crystal; system; theory; remark; Eb (positive if bound) vs. interstitial F 5.5 Å into amorphous Al2O3, EF at the valence band maximum of amorphous ZrO2 [eV]; F binding energy relative to interstitial F 5.5 Å into a-Al2O3, positive if bound, EF at midgap of a-ZrO2 [eV]
an O vacancy with added F near the interface of amorphous ZrO2 on amorphous Al2O3; 1.9 Å into the amorphous Al2O3 from interface 1; HSE06; "one site in one model; a lower structure may be missing; not checked against measurements"; 0.83; 0.83